compound, symmetry, theory, result
potassium beryllium manganese sulfide K2Be2MnS4, I222, r2SCAN meta-GGA, ΔHf -1.26 eV atom⁻¹
rubidium zirconium oxide Rb2ZrO3, Cmcm, r²SCAN+rVV10, calculated VBM–CBM gap 4.26 eV
RbSiF5, Pna21, PBE0, calculated VBM–CBM gap 10.30 eV
TiAuGa intermetallic, P-6m2, r2SCAN meta-GGA, ΔHf -0.47 eV atom⁻¹